Within r²SCAN+rVV10, a (11-20)-oriented surface of NiAs-type magnesium telluride (P63/mmc) is found to have a semilocal ionisation potential IP = E_vac − EV of 5.44 eV and an electron affinity (semilocal DFT) of 4.05 eV. A (001)-oriented surface of LiCd3InS5 (Pm) was studied in r²SCAN+rVV10, where its semilocal ionisation potential IP = E_vac − EV equals 6.64 eV and its electron affinity (semilocal DFT) equals 5.28 eV. The (010) surface of Cs7CaTe5F23 (P-1) was studied in r²SCAN+rVV10 (remark: from the mean of two faces 1.4 eV apart; the crystal distorts in a learned potential), where its semilocal ionisation potential IP = E_vac − EV equals 4.08 eV and its electron affinity (semilocal DFT) equals 2.10 eV. A (110)-oriented surface of NiSc2RuTe2 (I-42d) was studied in r²SCAN+rVV10, where its semilocal ionisation potential IP = E_vac − EV equals 3.53 eV and its electron affinity (semilocal DFT) equals 3.07 eV. Within r²SCAN+rVV10, a (001)-oriented surface of NaPtAsS2 (P21) (against: InP) is found to have a semilocal ionisation potential IP = E_vac − EV of 4.53 eV and an electron affinity (semilocal DFT) of 2.61 eV. Within r²SCAN+rVV10, the (0001) surface of Cd(OH)F (P-3m1) is found to have a semilocal ionisation potential IP = E_vac − EV of 8.31 eV and an electron affinity (semilocal DFT) of 5.58 eV. The (310) surface of Mg4MnO5 (I4/m) (against: CdTe) was studied in r²SCAN+rVV10, where its semilocal ionisation potential IP = E_vac − EV equals 3.01 eV and its electron affinity (semilocal DFT) equals 0.38 eV. Within r²SCAN+rVV10, a (010)-oriented surface of Li3TlGa2O6 (Pc) is found to have a semilocal ionisation potential IP = E_vac − EV of 6.18 eV and an electron affinity (semilocal DFT) of 4.48 eV. Within r²SCAN, the (10-14) surface of Ba2SeS (R-3m) is found to have a semilocal ionisation potential IP = E_vac − EV of 4.54 eV and an electron affinity (semilocal DFT) of 2.12 eV. The (102) surface of ZrTiFeNiSb2 (I212121) was studied in r²SCAN+rVV10, where its semilocal ionisation potential IP = E_vac − EV equals 4.32 eV and its electron affinity (semilocal DFT) equals 3.64 eV. Within r²SCAN+rVV10, a (0001)-oriented surface of Tl2HoInS4 (R-3m) (against: TiO2) (remark: 4f levels left out) is found to have a semilocal ionisation potential IP = E_vac − EV of 3.98 eV and an electron affinity (semilocal DFT) of 2.67 eV. The (001) surface of Be(HCO3)2 (C2/c) was studied in r²SCAN+rVV10, where its semilocal ionisation potential IP = E_vac − EV equals 8.29 eV and its electron affinity (semilocal DFT) equals 1.44 eV. A (100)-oriented surface of Cu2Si2S5 (Cmc21) (against: water) was studied in r²SCAN+rVV10, where its semilocal ionisation potential IP = E_vac − EV equals 5.20 eV and its electron affinity (semilocal DFT) equals 3.39 eV. Within r²SCAN+rVV10, a (010)-oriented surface of K2CuP (Cmcm) is found to have a semilocal ionisation potential IP = E_vac − EV of 2.95 eV and an electron affinity (semilocal DFT) of 1.65 eV. Within r²SCAN, a (21-34)-oriented surface of Y3ScO6 (R-3) (remark: about 0.3 eV less on a face of like energy) is found to have a semilocal ionisation potential IP = E_vac − EV of 5.53 eV and an electron affinity (semilocal DFT) of 0.34 eV. The (0001) surface of CsMg4SbTe3 (P-3m1) was studied in r²SCAN+rVV10 (remark: about 2.4 eV more on a face of like energy), where its semilocal ionisation potential IP = E_vac − EV equals 1.29 eV and its electron affinity (semilocal DFT) equals -0.21 eV.